First-principles data

L12 Pd3Au, neutral V_Au center, Au-rich limit, 32-atom supercell by PET-OMAD-S (machine-learned potential) => defect formation enthalpy ΔHf 1.77 eV
cubic zirconium nitride, neutral N_i center, Zr-rich limit, 32-atom supercell by DFT (PBE) (remark: doubtful: it includes the strain energy of another functional's geometry) => defect formation enthalpy ΔHf 7.10 eV
niobium carbide (NbC) (I4/mmm, No. 139), neutral B_i center, biaxially strained by +1.6% in the (001) plane, supercell of 32 atoms, carbon-rich by DFT (PBE) (remark: doubtful: it includes the strain energy of another functional's geometry) => defect formation enthalpy ΔHf 2.92 eV
Na3H6VO7 (R3, No. 146), neutral Vac_Na center, 34-site supercell, all Δμ = 0 relative to the elemental phases by DFT (PBEsol) (remark: doubtful: it includes the strain energy of another functional's geometry) => defect formation enthalpy ΔHf 4.59 eV
SnGe2Si3N8 (Pm), neutral Si vacancy (site 1 of 3), 28-atom cell, from the pure elements by DFT (PBE) => defect formation enthalpy ΔHf 6.83 eV
GaAlNAs (R3m, No. 160), neutral V_Al center, 28-site supercell, all Δμ = 0 relative to the elemental phases by DFT (PBE) => defect formation enthalpy ΔHf 0.43 eV
Y2PdNiBi2 intermetallic (R3m, No. 160), neutral Ni_Pd center, 24-site supercell, all Δμ = 0 relative to the elemental phases by DFT (PBE) (remark: doubtful: it includes the strain energy of another functional's geometry) => defect formation enthalpy ΔHf 0.61 eV
In3GaTe2Se2 (P3m1, No. 156), neutral In_Te center (next to 3 Ga), 32-site supercell, all Δμ = 0 relative to the elemental phases by r²SCAN+D3(BJ) (remark: doubtful: it includes the strain energy of another functional's geometry) => defect formation enthalpy ΔHf 2.22 eV
ScAl intermetallic (R-3m, No. 166), neutral Sc_Al center, biaxially strained by +4.5% in the (111) plane, supercell of 32 atoms, scandium-rich by DFT (PBE) (remark: doubtful: it includes the strain energy of another functional's geometry) => defect formation enthalpy ΔHf -0.15 eV
willemite-II Si3N4 (I-43d), neutral Si vacancy, 28-atom cell, N-rich by DFT (PBEsol) => defect formation enthalpy ΔHf 8.07 eV
MoVS2Te2 (P3m1, No. 156), neutral Mo_V center, 24-site supercell, all Δμ = 0 relative to the elemental phases by DFT-LDA (remark: doubtful: it includes the strain energy of another functional's geometry) => defect formation enthalpy ΔHf 0.28 eV
GeSi2O6 (C2, No. 5), neutral V_O center (site 1 of 3), 36-site supercell, all Δμ = 0 relative to the elemental phases by DFT (PBE) (remark: doubtful: it includes the strain energy of another functional's geometry) => defect formation enthalpy ΔHf 3.79 eV